{"compound": "ZnCuIrSr", "space_group": "R3m", "method": "r²SCAN", "DOS at the Fermi level (SOC included) [per eV per atom]": 0.43}
{"compound": "AuFe₄V", "space_group": "F4̄3m", "method": "r²SCAN", "DOS at the Fermi level (SOC included) [per eV per atom]": 0.65}
{"compound": "PaCsSe₂", "space_group": "P2₁/m", "method": "r2SCAN+rVV10", "DOS at the Fermi level (SOC included) [per eV per atom]": 0.55}
{"compound": "Fe2NiPt6", "space_group": "Fmmm", "method": "r²SCAN", "DOS at the Fermi level (SOC included) [per eV per atom]": 0.47, "cohesive energy per atom with spin-orbit coupling (SOC) [eV per atom]": 5.23}
{"compound": "Ca2PdSn", "space_group": "Amm2", "method": "r²SCAN", "DOS at the Fermi level (SOC included) [per eV per atom]": 0.54}
{"compound": "CuZr₂Sb₃", "space_group": "P4̄m2", "method": "r²SCAN", "DOS at the Fermi level (SOC included) [per eV per atom]": 0.48}
{"compound": "Ta2Rh9Zn", "space_group": "P4/mmm", "method": "r²SCAN", "DOS at the Fermi level (SOC included) [per eV per atom]": 0.69, "cohesive energy per atom with spin-orbit coupling (SOC) [eV per atom]": 5.80}
{"compound": "AuLa₆As₅", "space_group": "C2/m", "method": "r2SCAN+rVV10", "DOS at the Fermi level (SOC included) [per eV per atom]": 0.43}